DFT results

r2SCAN predicts that CaCO3 (P213) has a calculated band-gap energy of 5.60 eV.
r2SCAN+rVV10 gives Cs3PtI (P-6m2) a calculated band-gap energy of 2.23 eV.
HSE06 gives Na4SiO4 (Cmcm) a calculated band-gap energy of 4.80 eV.
LDA predicts that full-Heusler Fe2VAl has a calculated band-gap energy of 0.00 eV.
LDA gives BiHgS2Cl (P21/m) a calculated band-gap energy of 1.41 eV.
r2SCAN gives RbAgO2 (Pmmm) a calculated band-gap energy of 1.05 eV.
HSE06 gives MgAl2P2 (R-3m) a calculated band-gap energy of 0.62 eV.
r2SCAN+rVV10 predicts that BiSe (I-4) has a calculated band-gap energy of 0.00 eV.